Computed values

compound & case & theory & remark & result \\
\hline
bare Ru(0001) surface & reaction [C7H5O]* + Hf(NMe2)4 → NMe2* + [C7H5O]Hf(NMe2)3* (Hf(NMe2)4 = tetrakis(dimethylamido)hafnium) at a full inhibitor layer of benzaldehyde (bound by benzaldehyde → C7H5O* + ½ H2; 2.5 per nm²), less one molecule per cell,, 1.57 nm² cell, gas at 10 Pa & transition-state theory on r2SCAN+rVV10 & not checked against measurements; from a constrained structure, not a true saddle; the true top may be higher; with estimated vibrations & E$_{a}$(from adsorbed state, 250 °C) in the Arrhenius rate law 0.03 eV; lg(A/s⁻¹) for the forward reaction of the adsorbed reactant, T = 250 °C 13.1; log k (base 10, k in s⁻¹) for the surface reaction from the adsorbed state at 250 °C 12.8; log10 of the reverse rate constant in s⁻¹ at 250 °C 2.7; log10 of the site-normalized forward reaction rate in s⁻¹ at 250 °C, treating the reaction as irreversible 3.0 \\
amorphous SiO$_{2}$ film surface with an areal OH density of 4.1/nm² & reaction [C4H12NSi]* + Ru(dmbd)(CO)3 → [C4H12NSi]Ru(dmbd)(CO)2* + CO (Ru(dmbd)(CO)3 = tricarbonyl(2,3-dimethylbutadiene)ruthenium) at a full inhibitor layer of bis(dimethylamino)dimethylsilane (bound by SiMe2(NMe2)2 + H* → SiC4H12N* + C2H7N; 2.1 per nm²), less one molecule per cell,, 1.45 nm² cell, gas at 10 Pa & transition-state theory on r2SCAN+rVV10 & not checked against measurements; a higher saddle may lie on the way; an unconfirmed saddle; one patch of a glass that a learned potential made; the reference layer relaxed to a lower form; the slab has a lower form; with estimated vibrations & E$_{a}$(from adsorbed state, 250 °C) in the Arrhenius rate law 1.90 eV; lg(A/s⁻¹) for the forward reaction of the adsorbed reactant, T = 250 °C 11.1; log k (base 10, k in s⁻¹) for the surface reaction from the adsorbed state at 250 °C -7.3; log10 of the reverse rate constant in s⁻¹ at 250 °C 8.0; log10 γ (γ = reaction probability per collision) at 250 °C -20.6 \\
clean TiN (100) facet & reaction acetone → C3H5O* + H* (by C-H scission, on the surface's metal atoms), 1.16 nm² cell, gas at 10 Pa & transition-state theory on rev-vdW-DF2//r2SCAN+rVV10 & this method missed its lab check on sticking probabilities & E$_{a}$(from adsorbed state, 250 °C) in the Arrhenius rate law 0.87 eV; log k (base 10, k in s⁻¹) for the surface reaction from the adsorbed state at 250 °C 5.8; log10 of the reverse rate constant in s⁻¹ at 250 °C 5.3; log10 γ (γ = reaction probability per collision) at 250 °C -4.3 \\
bare W(110) surface & reaction Hf(NMe2)4 → C8H23HfN4* + H* (by C-H scission; Hf(NMe2)4 = tetrakis(dimethylamido)hafnium) at a full inhibitor layer of benzaldehyde (bound by benzaldehyde → C7H5O* + ½ H2; 2.0 per nm²), less one molecule per cell,, 1.48 nm² cell, gas at 10 Pa & transition-state theory on optB88-vdW//r2SCAN+rVV10 & not checked against measurements; with estimated vibrations & E$_{a}$(from adsorbed state, 250 °C) in the Arrhenius rate law 0.79 eV; log k (base 10, k in s⁻¹) for the surface reaction from the adsorbed state at 250 °C 5.5; log10 of the reverse rate constant in s⁻¹ at 250 °C 0.1; log10 γ (γ = reaction probability per collision) at 250 °C 0.0 \\
a-Si$_{3}$N$_{4}$ with an areal density of 4.3 per nm² for NH$_{2}$ and 4.3 per nm² for NH & reaction N-H* + Hf(NMe2)4 → N-Hf(NMe2)3* + HNMe2 (Hf(NMe2)4 = tetrakis(dimethylamido)hafnium) at a full inhibitor layer of CF3COOH (bound by CF3COOH + NH2* → C2O2F3* + NH3; 3.4 per nm²), 1.16 nm² cell, gas at 10 Pa & transition-state theory on ωB97M-V//r2SCAN+rVV10 & not checked against measurements; its edge-sharing tetrahedra may be unusually reactive; one patch of a glass that a learned potential made; the slab has a lower form; with estimated vibrations & E$_{a}$(from adsorbed state, 250 °C) in the Arrhenius rate law 1.48 eV; log k (base 10, k in s⁻¹) for the surface reaction from the adsorbed state at 250 °C -5.0; log10 of the reverse rate constant in s⁻¹ at 250 °C 9.3; log10 γ (γ = reaction probability per collision) at 250 °C -16.6 \\
amorphous HfO$_{2}$ (6.7 OH nm⁻²) with co-adsorbed MoOCl$_{3}$ and Cl from MoOCl$_{4}$ dissociation & reaction MoOCl3* + H2 → MoHOCl2* + HCl, 1.19 nm² cell, gas at 10 Pa & transition-state theory on rev-vdW-DF2//r2SCAN+rVV10 & not checked against measurements; a lower path may exist; one patch of a glass that a learned potential made; the precursor's own reaction is doubtful; the reference surface relaxed to a lower form & E$_{a}$(from adsorbed state, 250 °C) in the Arrhenius rate law 1.17 eV; log k (base 10, k in s⁻¹) for the surface reaction from the adsorbed state at 250 °C -2.6; log10 γ (γ = reaction probability per collision) at 250 °C -14.5 \\
bare Cu(111) surface & reaction [C5H4N]* + Ru(dmbd)(CO)3 → [C5H4N]Ru(dmbd)(CO)2* + CO (Ru(dmbd)(CO)3 = tricarbonyl(2,3-dimethylbutadiene)ruthenium) at a full inhibitor layer of pyridine (bound by pyridine → C5H4N* + ½ H2; 4.7 per nm²), 1.48 nm² cell, gas at 10 Pa & transition-state theory on optB88-vdW//r2SCAN+rVV10 & not checked against measurements; from a constrained structure, not a true saddle; with estimated vibrations & E$_{a}$(from adsorbed state, 250 °C) in the Arrhenius rate law 2.61 eV; log k (base 10, k in s⁻¹) for the surface reaction from the adsorbed state at 250 °C -14.1; log10 γ (γ = reaction probability per collision) at 250 °C -27.4 \\
amorphous Al$_{2}$O$_{3}$ film surface with an areal OH density of 7.2/nm² & reaction O-H* + MoCl5 → O-MoCl4* + HCl at a full inhibitor layer of pyrrole (bound by pyrrole + OH* → C4H4N* + H2O; 2.7 per nm²), less one molecule per cell,, 1.11 nm² cell, gas at 10 Pa & transition-state theory on HSE06-D3(BJ)//r2SCAN+rVV10 & not checked against measurements; an unconfirmed saddle; its electronic state is in doubt; one patch of a glass that a learned potential made; the slab has a lower form; with estimated vibrations & E$_{a}$(from adsorbed state, 400 °C) in the Arrhenius rate law 0.75 eV; log k (base 10, k in s⁻¹) for the surface reaction from the adsorbed state at 400 °C 7.6; log10 of the reverse rate constant in s⁻¹ at 400 °C 11.7 \\